Computed values

At the harmonic transition-state theory on r²SCAN+rVV10//rev-vdW-DF2 level, the reaction Ru(cymene)(chd)* → Ru(cyclo[C(CH(CH3)2)CHCHC(CH2)CHCH])(chd)* + H* on Ru(0001) precovered with 5.7 CO per nm² (1.59 nm² cell, chd: 1,3-cyclohexadiene, cymene: p-cymene) (remark: the same calculation in rev-vdW-DF2 missed its lab check on clean surfaces' barriers; any barrier to entering the layer is left out; may be too fast, as any rise to the separated fragments isn't counted) shows a log10(reaction probability per collision from the gas) at 300 °C, site blocking by the layer ignored of 0.0.